crystal, symmetry, system, theory, remark, substitution energy E_sub [eV]
Mo6PtAl, #200, "In at the Al position, 1 of 4 replaced", PET-OMat-S (machine-learned potential), -, 1.86
W3MoSSe7, #156, "Ta at the W position (site 3 of 3), 1 of 9 replaced", PBE, doubtful: it includes the strain energy of another functional's geometry, -0.71
SnPtSe4, P2/m, "Zr substituting for Sn, 1 in 4", rev-vdW-DF2, -, -2.21
WMoGe2Si2, #99, "Nb at the W position, 1 of 4 replaced", PBEsol, doubtful: it includes the strain energy of another functional's geometry, -0.77